{"compound": "ringwoodite (Mg2SiO4)", "method": "DFT-r2SCAN", "ρ_calc [g/cm³]": 3.57, "energy relative to the most stable decomposition products [meV atom⁻¹]": 55, "E_coh per atom [eV per atom]": 5.80, "observed": "density 3.56 g/cm³ (spinel, 298 K)"}
{"compound": "monoclinic ZrTiVO6", "space_group": "P21/c", "method": "r2SCAN+U", "ρ_calc [g/cm³]": 5.05, "energy relative to the most stable decomposition products [meV atom⁻¹]": 17}
{"compound": "Ca3RuCu2", "space_group": "P-1", "method": "DFT-r2SCAN", "ρ_calc [g/cm³]": 4.08, "energy relative to the most stable decomposition products [meV atom⁻¹]": 78, "E_coh per atom [eV per atom]": 3.39, "DOS(EF) [per eV per atom]": 0.47}
{"compound": "orthorhombic Mo3N4", "space_group": "Pbcn", "method": "DFT-r2SCAN", "ρ_calc [g/cm³]": 7.52, "E_coh per atom [eV per atom]": 5.70, "DOS(EF) [per eV per atom]": 0.02}